| Compound | Symmetry | Case | Theory | Remark | Substitution energy [eV] |
|---|---|---|---|---|---|
| delta-TiH2 | Fm-3m | F substituting for H, 1 in 16 | r2SCAN meta-GGA | - | -2.38 |
| Ni-Ag-Sn compound Ni2AgSn | Fm-3m | point defect Cu_Ni, 1 in every 16 substituted | DFT (PBE) | - | 0.21 |
| alpha-strontium disilicide | - | point defect As_Si, 1 in every 16 substituted | r2SCAN+D3(BJ) | doubtful: it includes the strain energy of another functional's geometry | -0.18 |
| In6N5P | P3m1 | point defect Sn_In (site 2 of 6), 1 in every 24 substituted | r2SCAN meta-GGA | doubtful | 0.66 |
| In2Ga4P5As | P1 | Hf substituting for In (next to 1 As and 3 P), 1 in 4 | MACE-MPA-0+D3(BJ) (machine-learned potential) | - | -0.17 |
| selenium (Se) | P3_121 | point defect Si_Se, 1 in every 27 substituted | r2SCAN+D3(BJ) | doubtful: it includes the strain energy of another functional's geometry | 0.73 |
| HfNbCN | R3m | point defect Zr_Nb, 1 in every 7 substituted | PET-OMat-S (machine-learned potential) | - | -1.31 |
| HfZrS3Se | P3m1 | P substituting for S (site 1 of 3), 1 in 12 | PET-OMat-S+D3(BJ) (machine-learned potential) | - | 2.65 |
| ScGe2SbTe5 | P3m1 | point defect In_Ge (site 2 of 2), 1 in every 8 substituted | DFT-LDA | doubtful: it includes the strain energy of another functional's geometry | -0.22 |
| alpha-silicon nitride | - | point defect S_N (site 3 of 4), 1 in every 16 substituted | DFT (PBE) | doubtful | 4.95 |
| rutile MgF2 | P42/mnm | S substituting for F, under +1.5% of biaxial strain in the (001) plane, 1 in 16 | PBE+D3(BJ) | doubtful: it includes the strain energy of another functional's geometry | 6.49 |
| scandium indium nitride (Sc3In2N5) | R-3m | point defect Si_In, 1 in every 6 substituted | optB88-vdW | doubtful: it includes the strain energy of another functional's geometry | -0.24 |
| zinc-blende SiGe | F-43m | O substituting for Ge, 1 in 16 | DFT (PBEsol) | doubtful: it includes the strain energy of another functional's geometry | -1.30 |
| Cd2Zn2SeTe3 | R3m | point defect P_Se, 1 in every 4 substituted | DFT (PBE) | - | 1.74 |
| orthorhombic tridymite (silica) | C222_1 | point defect Al_Si, 1 in every 12 substituted | DFT (PBEsol) | - | 2.64 |
| SnSiS2Se2 | C2 | point defect Bi_Si, in-plane biaxial strain of +3%, (001)-oriented ({110} in the tetragonal setting), 1 of 5 sites doped | DFT (PBEsol) | - | 2.28 |
| cadmium mercury telluride (CdHg3Te4) | Pmm2 | point defect Li_Hg (site 1 of 4), 1 in every 12 substituted | PET-MAD-S 1.6+D3(BJ) (machine-learned potential) | - | -1.15 |
| GeSi9C2 | Pm | Ga substituting for Si (site 3 of 9), 1 in 18 | DFT-LDA | doubtful: it includes the strain energy of another functional's geometry | -0.18 |
| tantalum niobium nitride (TaNb3N4) | P-6m2 | point defect W_Ta, 1 in every 4 substituted | LAK | doubtful: it includes the strain energy of another functional's geometry | 1.66 |
| zinc cobalt sulfide (ZnCo2S4) | I4_1/amd | point defect Al_Zn, 1 in every 4 substituted | DFT (PBEsol) | - | -0.39 |
| Ru-Ni-Al compound RuNiAl2 | Fm-3m | point defect Mn_Ni, 1 in every 8 substituted | DFT (PBE) | - | 0.77 |
| WGeSi | Cmcm | point defect As_Si, 1 in every 12 substituted | r2SCAN meta-GGA | doubtful: it includes the strain energy of another functional's geometry | 1.01 |
| copper rhodium selenide (CuRh2Se4) | I4_1/amd | point defect As_Se, 1 in every 16 substituted | PET-MAD-S 1.6 (machine-learned potential) | - | 0.67 |
| Mo2SSe2Te | P3m1 | Sb substituting for Te, under +1.6% of biaxial strain in the (0001) plane, 1 in 4 | PBE+D3(BJ) | - | 1.05 |
| B1 titanium carbide | - | point defect Bi_Ti, 1 in every 16 substituted | AM05 | doubtful: it includes the strain energy of another functional's geometry | 9.58 |
| TiSn2SSe5 | P3m1 | point defect Sb_Se (site 5 of 5), 1 in every 20 substituted | DFT-LDA | - | 1.40 |
| Li-Pt-Cd-Zn compound LiPt3CdZn3 | P-4m2 | point defect Ag_Li, 1 in every 4 substituted | DFT (PBEsol) | - | 1.23 |
| hexagonal lanthanum oxide | - | point defect P_O (6-fold site), doped at 1 in 18, biaxially strained by +1.5% in the (0001) plane | DFT (PBEsol) | - | 5.60 |
| In5BN6 | P31m | point defect Sn_In (site 2 of 2), 1 in every 15 substituted | BLYP+D3 | doubtful: it includes the strain energy of another functional's geometry | 0.84 |
| hafnium zirconium tin selenide (HfZrSnSe6) | P3m1 | point defect Br_Se (site 1 of 6), 1 in every 24 substituted | r2SCAN meta-GGA | doubtful: it includes the strain energy of another functional's geometry | -0.30 |
| Hf3TaC4 | R-3m | Cl substituting for C (next to 6 Hf), 1 in 16 | DFT (PBE) | - | 1.63 |
| cobalt nickel silicide (Co3Ni2Si10) | C2/m | point defect Al_Co (site 2 of 2), 1 in every 6 substituted | DFT (PBE) | - | 3.32 |